First-principles data

According to DFT (r2SCAN), the La$_2$CoAlO$_6$(11$\bar{2}$0) surface (R$\bar{3}$) (5.4 Å slab) has a magnetic moment of 0.4 μ_B/atom.
According to r2SCAN+SOC, MnB$_2$TiO$_6$ (R$\bar{3}$) has a max. atomic spin moment m$_s$ of 4.559 μB and a largest orbital moment magnitude on any atom of 0.001 μB.
According to HSE12s+SOC, a two-dimensional (2D) nanosheet of CoI$_3$ (R$\bar{3}$) (1 monolayer) has an electron affinity of 4.1 eV.
According to optB86b-vdW, MgZn$_6$O$_7$ (I$\bar{4}$m2) has a calculated largest E$_g$ near the Fermi energy of 0.975 eV and a calculated highest occupied to lowest unoccupied eigenvalue gap of 0.975 eV.
According to DFT-LDA, Mn$_2$Pt$_{10}$AsP (I4/mmm) has a v$_t$ (polycrystal) of 2.219 km/s and a Θ$_D$ (elastic) of 302.3 K.
According to DFT (PBEsol), RbCl$_3$ (R$\bar{3}$m) has an enthalpy of formation of -1.1 eV per atom.
According to PET-MAD-S 1.6 (machine-learned potential), ZrNb$_5$Ir$_2$ (P$\bar{4}$m2) has an average volume per atom of 17 Å³/atom.
According to DFT (r2SCAN), the point defect $\mathrm{Bi_{Sn}}$ (6-fold site) in a sheet of Sn$_2$O$_3$ (1 of 12 replaced) (remark: doubtful) has an electron affinity of 5.6 eV.
At the rev-vdW-DF2 level, TiSn$_2$S$_2$Se$_4$ (C2/m) shows an electronic density of states near the Fermi level (within about 0.4 eV) of 0.282 states/eV per atom.
According to DFT (r2SCAN), the point defect $\mathrm{Cr_{Pt}}$ in PtIn$_2$ (Fm$\bar{3}$m) (1 of 8 replaced) has a substitution energy of 2.7 eV.
According to MACE-MPA-0 (machine-learned potential), the Rb$_2$CrCl$_4$(001) surface (I4/mmm) (7.9 Å slab) has a specific surface energy of 0.1 J/m².
According to DFT (PBEsol), the Ru$_2$CoNi(11$\bar{2}$0) surface (P$\bar{6}$m2) (7.8 Å slab) has a calculated VBM–CBM gap of 0.0 eV.
At the PET-OMat-S (machine-learned potential) level, the ScNiP(100) surface (Pnma) (9.4 Å slab) shows a specific surface energy of 1.9 J/m².
According to HSEsol, the ThZn$_4$(100) surface (I4/mmm) (6.3 Å slab) has an electronic density of states near the Fermi level (within about 0.2 eV) of 0.747 states/eV per atom.
At the HSE03 level, the Mg$_4$AgIn$_5$(110) surface (P4/mmm) (4.5 Å slab) (remark: doubtful: it includes the strain energy of another functional's geometry) shows a specific surface energy of 0.6 J/m².
According to DFT (r2SCAN), the Ti$_3$Se$_4$(110) surface (C2/m) (13.3 Å slab) has a work function Φ of 4.5 eV.